caesium tin bromide in No. 2
functional: r2SCAN+rVV10
density: 4.35 g/cm³
cohesive energy: 3.09 eV/atom

PdTa in No. 129
functional: GGA-PBE
density: 14.27 g/cm³
energy above competing phases: -17 meV/atom
cohesive energy: 6.29 eV/atom
states at Fermi level: 0.55 per eV per atom